surface reaction CCHC_ads → CHC_ads + C_ads over Rh(211) by harmonic transition-state theory on optB88-vdW//rev-vdW-DF2 (remark: the same calculation in rev-vdW-DF2 missed its lab check on barriers) => log10 of the forward rate constant in s⁻¹ at 200 °C 0.7, log10 of the forward rate constant in s⁻¹ at 300 °C 2.9, log10 of the forward rate constant in s⁻¹ at 400 °C 4.5, log10 of the backward rate constant in site⁻¹ s⁻¹ at 300 °C and unit coverages -4.4
loss of one F atom from adsorbed MoF6 to the Mo(110) surface, leaving MoF5* and F*, at a CH3 precoverage of 5.3 per nm², 1.12 nm² surface supercell by harmonic transition-state theory on rev-vdW-DF2 (remark: this method missed its lab check on clean surfaces' barriers; the barrier may be too high, as the path starts above the reactants' lowest state; may be too fast, as any rise to the separated fragments isn't counted) => log10 of the forward rate constant in s⁻¹ at 200 °C 8.0, log10 of the forward rate constant in s⁻¹ at 300 °C 8.8, log10 of the forward rate constant in s⁻¹ at 400 °C 9.4, log10 of the unblocked reaction probability per gas-surface encounter at 300 °C (no blocking by the layer) 0.0
decomposition of surface-bound SiI to I* and Si* on Si-terminated CoSi2 (111) by harmonic transition-state theory on optB88-vdW//rev-vdW-DF2 (remark: the same calculation in rev-vdW-DF2 missed its lab check on barriers) => log10 of the forward rate constant in s⁻¹ at 200 °C 9.5, log10 of the forward rate constant in s⁻¹ at 300 °C 10.1, log10 of the forward rate constant in s⁻¹ at 400 °C 10.5, log10 of the backward rate constant in site⁻¹ s⁻¹ at 300 °C and unit coverages 8.5
reaction Ru(C6H6)(chd)* → Ru(chd)* + C6H6* on Ru(0001) precovered with 10.1 H per nm², 1.59 nm² cell, chd: 1,3-cyclohexadiene by harmonic transition-state theory on r²SCAN+rVV10//rev-vdW-DF2 (remark: the same calculation in rev-vdW-DF2 missed its lab check on clean surfaces' barriers; the search may have missed a lower arrangement of the layer; the path may rise further; only an estimate, as no saddle converged; may be too fast, as any rise to the separated fragments isn't counted) => log10 of the forward rate constant in s⁻¹ at 200 °C 3.9, log10 of the forward rate constant in s⁻¹ at 300 °C 5.3, log10 of the forward rate constant in s⁻¹ at 400 °C 6.2
reaction cyclo[CH2CH2CH2CHCHCH]* → chd* + H* on Mo/N-terminated β-Mo2N(001), chd: 1,3-cyclohexadiene by harmonic transition-state theory on r²SCAN+rVV10//rev-vdW-DF2 (remark: the same calculation in rev-vdW-DF2 missed its lab check on barriers) => log10 of the forward rate constant in s⁻¹ at 200 °C 9.4, log10 of the forward rate constant in s⁻¹ at 300 °C 10.1, log10 of the forward rate constant in s⁻¹ at 400 °C 10.6, log10 of the backward rate constant in site⁻¹ s⁻¹ at 300 °C and unit coverages 6.0
the reaction CH2C* → CHC* + H* on Si-terminated PtSi(011) (axes b < a < c) by harmonic transition-state theory on rev-vdW-DF2 (remark: this method missed its lab check on barriers; the surface itself rearranges) => log10 of the forward rate constant in s⁻¹ at 200 °C 6.2, log10 of the forward rate constant in s⁻¹ at 300 °C 7.4, log10 of the forward rate constant in s⁻¹ at 400 °C 8.3
the reaction Nb(CH3)2* → Nb(CH2)(CH3)* + H* on Si-terminated NbSi2(10-12) by harmonic transition-state theory on r²SCAN+rVV10//rev-vdW-DF2 (remark: the same calculation in rev-vdW-DF2 missed its lab check on barriers; a bond is so stretched that an adsorbate may be little more than its pieces) => log10 of the forward rate constant in s⁻¹ at 200 °C 4.1, log10 of the forward rate constant in s⁻¹ at 300 °C 5.6, log10 of the forward rate constant in s⁻¹ at 400 °C 6.7
elementary step SiH3OH* + * → SiH3* + OH* on Si-terminated Mo3Si(110) by harmonic transition-state theory on optB88-vdW//rev-vdW-DF2 (remark: the same calculation in rev-vdW-DF2 missed its lab check on barriers) => log10 of the forward rate constant in s⁻¹ at 200 °C 9.1, log10 of the forward rate constant in s⁻¹ at 300 °C 9.7, log10 of the forward rate constant in s⁻¹ at 400 °C 10.2, log10 of the backward rate constant in site⁻¹ s⁻¹ at 300 °C and unit coverages 11.1, log10 of the reactive sticking probability at 300 °C 0.0
reaction Sc(CH3CH(CH2)CH3)Cp2* + H* → ScCp2* + CH3CH(CH3)CH3* on Al/Sc-terminated Al3Sc(111) by harmonic transition-state theory on optB88-vdW//rev-vdW-DF2 (remark: the same calculation in rev-vdW-DF2 missed its lab check on barriers; a pose with a barely broken bond is lower) => log10 of the forward rate coefficient in s⁻¹ per surface site at 200 °C, for unit coverages of the reactants 3.8, log10 of the forward rate coefficient in s⁻¹ per surface site at 300 °C, for unit coverages of the reactants 5.5, log10 of the forward rate coefficient in s⁻¹ per surface site at 400 °C, for unit coverages of the reactants 6.7
the reaction Ni(acac)2* → Ni(CH3C(O)CC(CH3)O)(acac)* + H* on Al/Ni-terminated NiAl(110), acac: acetylacetonate by harmonic transition-state theory on r²SCAN+rVV10//rev-vdW-DF2 (remark: the same calculation in rev-vdW-DF2 missed its lab check on barriers; a much lower path may exist) => log10 of the forward rate constant in s⁻¹ at 200 °C -10.7, log10 of the forward rate constant in s⁻¹ at 300 °C -6.8, log10 of the forward rate constant in s⁻¹ at 400 °C -4.1, log10 of the backward rate constant in site⁻¹ s⁻¹ at 300 °C and unit coverages -11.4, log10 of the reactive sticking probability at 300 °C -4.2
cyclo[CCH(O)CH2CH2CCHCH2CH2](ads) + O(ads) → cyclo[CCH(O)CH2CH2CCHCH2CH](ads) + OH(ads) on Ir(111) by harmonic transition-state theory on optB88-vdW//rev-vdW-DF2 (remark: the same calculation in rev-vdW-DF2 missed its lab check on barriers) => log10 of the forward rate coefficient in s⁻¹ per surface site at 200 °C, for unit coverages of the reactants 3.5, log10 of the forward rate coefficient in s⁻¹ per surface site at 300 °C, for unit coverages of the reactants 5.2, log10 of the forward rate coefficient in s⁻¹ per surface site at 400 °C, for unit coverages of the reactants 6.4, log10 of the backward rate constant in site⁻¹ s⁻¹ at 300 °C and unit coverages 2.2
reaction Al(Me-amd)* → Al* + Me-amd* on Al-terminated θ-CuAl2(001) precovered with 8.2 N per nm², 1.46 nm² cell, Me-amd: N,N'-dimethylacetamidinate by harmonic transition-state theory on optB88-vdW//rev-vdW-DF2 (remark: the same calculation in rev-vdW-DF2 missed its lab check on clean surfaces' barriers; the surface itself rearranges; the saddle has no imaginary mode on a rigid slab; the search may have missed a lower arrangement of the layer; may include a further rebuilding of the surface; the barrier may be too low, as DFT didn't follow the whole path; DFT didn't follow the whole path) => log10 of the forward rate constant in s⁻¹ at 200 °C 0.3, log10 of the forward rate constant in s⁻¹ at 300 °C 2.1, log10 of the forward rate constant in s⁻¹ at 400 °C 3.3
reaction Al(EtCp)Cl2* → Al(EtCp)Cl* + Cl* on Al/Ir-terminated IrAl(110) by harmonic transition-state theory on r²SCAN+rVV10//rev-vdW-DF2 (remark: the same calculation in rev-vdW-DF2 missed its lab check on barriers) => log10 of the forward rate constant in s⁻¹ at 200 °C 8.2, log10 of the forward rate constant in s⁻¹ at 300 °C 9.0, log10 of the forward rate constant in s⁻¹ at 400 °C 9.6, log10 of the backward rate constant in site⁻¹ s⁻¹ at 300 °C and unit coverages 8.7, log10 of the reactive sticking probability at 300 °C 0.0
WO(OH)Cl2* dissociation to WOCl2* + OH* on Si-terminated WSi2(112) (tetragonal phase) by harmonic transition-state theory on RPBE//rev-vdW-DF2 (remark: the surface itself rearranges) => log10 of the forward rate constant in s⁻¹ at 200 °C 12.9, log10 of the forward rate constant in s⁻¹ at 300 °C 13.0, log10 of the forward rate constant in s⁻¹ at 400 °C 13.1, log10 of the backward rate constant in site⁻¹ s⁻¹ at 300 °C and unit coverages 4.8
CH3Br_ads → CH3_ads + Br_ads on silicon-terminated TaSi2(10-12) by harmonic transition-state theory on rev-vdW-DF2 (remark: this method missed its lab check on barriers) => log10 of the forward rate constant in s⁻¹ at 200 °C 4.5, log10 of the forward rate constant in s⁻¹ at 300 °C 5.9, log10 of the forward rate constant in s⁻¹ at 400 °C 7.0, log10 of the backward rate constant in site⁻¹ s⁻¹ at 300 °C and unit coverages -8.8, log10 of the reactive sticking probability at 300 °C -5.8
reaction I2* → 2 I* on Al-terminated γ-TiAl(110) by harmonic transition-state theory on optB88-vdW//rev-vdW-DF2 (remark: the same calculation in rev-vdW-DF2 missed its lab check on barriers; the saddle is mainly another motion than the bond's breaking) => log10 of the forward rate constant in s⁻¹ at 200 °C 10.8, log10 of the forward rate constant in s⁻¹ at 300 °C 11.0, log10 of the forward rate constant in s⁻¹ at 400 °C 11.2, log10 of the backward rate constant in site⁻¹ s⁻¹ at 300 °C and unit coverages -3.6, log10 of the reactive sticking probability at 300 °C 0.0
surface step cyclo[CH(SiI2)CHCHCHCH]* → (Cp)* + SiI2* on the Si-terminated C54-TiSi2(111) surface by harmonic transition-state theory on RPBE//rev-vdW-DF2 => log10 of the forward rate constant in s⁻¹ at 200 °C 7.2, log10 of the forward rate constant in s⁻¹ at 300 °C 8.1, log10 of the forward rate constant in s⁻¹ at 400 °C 8.8
reaction MoCp2* → Mo(cyclo[CCHCHCHCH])(Cp)* + H* on Si-terminated tetragonal MoSi2(112) by harmonic transition-state theory on rev-vdW-DF2 (remark: this method missed its lab check on barriers; the barrier may be too low, as DFT didn't follow the whole path) => log10 of the forward rate constant in s⁻¹ at 200 °C -0.2, log10 of the forward rate constant in s⁻¹ at 300 °C 2.0, log10 of the forward rate constant in s⁻¹ at 400 °C 3.6, log10 of the backward rate constant in site⁻¹ s⁻¹ at 300 °C and unit coverages -6.2
scission of CH2N* into HCN* and H* on the (100) face of the δ phase of Ni2Si terminated by Ni (axes b < a < c) by harmonic transition-state theory on optB88-vdW//rev-vdW-DF2 (remark: the same calculation in rev-vdW-DF2 missed its lab check on barriers) => log10 of the forward rate constant in s⁻¹ at 200 °C 5.6, log10 of the forward rate constant in s⁻¹ at 300 °C 6.9, log10 of the forward rate constant in s⁻¹ at 400 °C 7.8, log10 of the backward rate constant in site⁻¹ s⁻¹ at 300 °C and unit coverages 8.3
elementary step SiHN(CH3)2* + * → N(CH3)2* + SiH* on Si-terminated NiSi2(111) by harmonic transition-state theory on RPBE//rev-vdW-DF2 => log10 of the forward rate constant in s⁻¹ at 200 °C 10.0, log10 of the forward rate constant in s⁻¹ at 300 °C 10.6, log10 of the forward rate constant in s⁻¹ at 400 °C 11.1, log10 of the backward rate constant in site⁻¹ s⁻¹ at 300 °C and unit coverages 7.9
surface dissociation step SiF2I* + * → SiFI* + F* on Co/Si-terminated CoSi(100) by harmonic transition-state theory on RPBE//rev-vdW-DF2 (remark: no saddle was found on the path) => log10 of the forward rate constant in s⁻¹ at 200 °C 6.3, log10 of the forward rate constant in s⁻¹ at 300 °C 7.6, log10 of the forward rate constant in s⁻¹ at 400 °C 8.5, log10 of the backward rate constant in site⁻¹ s⁻¹ at 300 °C and unit coverages 12.2
the reaction AlHBr2* → AlBr2* + H* on W(110) by harmonic transition-state theory on RPBE//rev-vdW-DF2 => log10 of the forward rate constant in s⁻¹ at 200 °C 11.5, log10 of the forward rate constant in s⁻¹ at 300 °C 11.9, log10 of the forward rate constant in s⁻¹ at 400 °C 12.1, log10 of the reactive sticking probability at 300 °C 0.0
surface dissociation step Hf(NH)Cl4* + * → Hf(NH)Cl3* + Cl* on Hf/N-terminated HfN(100) by harmonic transition-state theory on rev-vdW-DF2 (remark: this method missed its lab check on barriers; the program warned about an electronic state; the barrier may be too low, as DFT didn't follow the whole path) => log10 of the forward rate constant in s⁻¹ at 200 °C 7.0, log10 of the forward rate constant in s⁻¹ at 300 °C 8.0, log10 of the forward rate constant in s⁻¹ at 400 °C 8.7, log10 of the backward rate constant in site⁻¹ s⁻¹ at 300 °C and unit coverages 3.7
decomposition of adsorbed CHCHC to adsorbed CHC and adsorbed CH on the Co(0001) surface by harmonic transition-state theory on rev-vdW-DF2 (remark: this method missed its lab check on barriers; the barrier may be too low, as DFT didn't follow the whole path) => log10 of the forward rate constant in s⁻¹ at 200 °C 4.9, log10 of the forward rate constant in s⁻¹ at 300 °C 6.4, log10 of the forward rate constant in s⁻¹ at 400 °C 7.4, log10 of the backward rate constant in site⁻¹ s⁻¹ at 300 °C and unit coverages 4.9
the reaction CH3C(CH)CH2* → CH3C(CH)CH* + H* on N-terminated ε-TaN(10-11) by harmonic transition-state theory on optB88-vdW//rev-vdW-DF2 (remark: the same calculation in rev-vdW-DF2 missed its lab check on barriers) => log10 of the forward rate constant in s⁻¹ at 200 °C 7.4, log10 of the forward rate constant in s⁻¹ at 300 °C 8.5, log10 of the forward rate constant in s⁻¹ at 400 °C 9.2, log10 of the backward rate constant in site⁻¹ s⁻¹ at 300 °C and unit coverages 1.9
the reaction Al(CH3CH(CH3)O)Cl* → Al(CH3CH(CH3)O)* + Cl* on Al-terminated Al3Ti(110) by harmonic transition-state theory on RPBE//rev-vdW-DF2 => log10 of the forward rate constant in s⁻¹ at 200 °C 2.7, log10 of the forward rate constant in s⁻¹ at 300 °C 4.4, log10 of the forward rate constant in s⁻¹ at 400 °C 5.6, log10 of the backward rate constant in site⁻¹ s⁻¹ at 300 °C and unit coverages 9.7
the reaction cyclo[C(CCH2)CCHCHCH]* → cyclo[C(C)CCHCHCH]* + CH2* on Ni/Si-terminated NiSi(111) by harmonic transition-state theory on rev-vdW-DF2 (remark: this method missed its lab check on barriers; the barrier may be too low, as DFT didn't follow the whole path) => log10 of the forward rate constant in s⁻¹ at 200 °C -2.3, log10 of the forward rate constant in s⁻¹ at 300 °C 0.5, log10 of the forward rate constant in s⁻¹ at 400 °C 2.5
CH3C(C)C(CH)CH3* → CH3C(C)CCH3* + CH* step on ruthenium/silicon-terminated CsCl-type RuSi(110) by harmonic transition-state theory on RPBE//rev-vdW-DF2 => log10 of the forward rate constant in s⁻¹ at 200 °C 1.0, log10 of the forward rate constant in s⁻¹ at 300 °C 3.2, log10 of the forward rate constant in s⁻¹ at 400 °C 4.8, log10 of the backward rate constant in site⁻¹ s⁻¹ at 300 °C and unit coverages 5.5